First-principles data

ωB97X-D3(BJ) run on exchange reaction PtCl2(CO)2(g) + Al(CH3)3(g) → Pt(CH3)Cl(CO)2(g) + Al(CH3)2Cl(g) finished: Δ‡S at 298 K and 1 bar (singlet PES, referenced to separated reactants) = -186.8 J/(mol K), zero-point vibrational energy contribution to the enthalpy of activation from separated reactants along the singlet path = 6.2 kJ mol⁻¹
PBE0-D3(BJ)//ωB97X-D3(BJ) run on dissociative electron capture by AlH2(SiH3) in the gas phase giving AlH2 + SiH3⁻ (remark: not checked against measurements) finished: minimum energy thermochemically required for the reaction at 0 K = 1.55 eV
r2SCAN+rVV10//rev-vdW-DF2 run on MoF adsorbed on Si-terminated Mo5Si3(110) (remark: the same calculation in rev-vdW-DF2 missed its lab check) finished: ΔEf (vs. Mo(s), HF(g), H2(g)) = -0.50 eV
HSE06-D3(BJ)//r2SCAN+rVV10 run on amorphous SiO2 surface with a coverage of 4.1 OH/nm², etch step (*O)SiF3 + PF3(g) → *OPF2 + SiF4(g) (PF3 breaking the last Si-O back bond; once the site has reacted with 2 HF), at the Si that starts bonded to F at 1.56, F at 1.57, F at 1.57 and O at 1.60 Å, whose 1.60 Å bond breaks, 1.45 nm² cell (remark: not checked against measurements; one patch of a glass that a learned potential made; one site of one small amorphous model; the surface is metastable, as it has a lower form) finished: energy change on adsorption of the intact reactant (negative if bound) = -0.33 eV, energy of reaction for infinitely separated reactants and products = 0.37 eV, reaction energy ΔE at the most favourable site found (isolated reactants to isolated products) = 0.06 eV, relative energy of the adsorbed product state (separated reactants = 0) = 0.14 eV
HSE06 on r2SCAN+rVV10 geometries run on layered hexagonal GaN doped with 8.33 cat% La, held flat, stress-free, one quasi-random Ga44La4N48 cell (remark: not checked against measurements) finished: energy relative to the wurtzite phase = 434.6 meV per formula unit
rev-vdW-DF2 run on reaction CH3OH* + F* → CH3O* + HF* on the Mo(321) surface (remark: not checked against measurements) finished: reaction energy for separately adsorbed reactants and products = 0.40 eV
HISS run on m-hafnium oxide, hafnium interstitial (Hf_i), net spin 0 μB at charge 0 and 1 μB at charge -1 (remark: a lower electronic state was found; from an extrapolated curve; such values missed their lab check) finished: lattice relaxation energy in charge state -1, starting from the relaxed structure of charge state 0 = 1.00 eV, Huang-Rhys parameter for charge state -1, from the relaxed geometry of charge state 0 = 45
GGA-PBEsol run on rutile-phase TiO2 containing 1 Al and 1 Ta in place of Ti atoms per 8 formula units, lowest arrangement found, (101) film clamped to the lattice of IrO2, space group P1 (remark: not checked against measurements; for one orientation of the dopants) finished: strain energy with respect to the stress-free structure = 11.4 meV per formula unit, in-plane stress (σxx + σyy)/2 (tensile positive) = -3.6 GPa, in-plane epitaxial strain applied through basal lattice constant a (positive for tension) = -2.61 %, in-plane strain εc imposed through lattice constant c (tensile > 0) = 6.96 %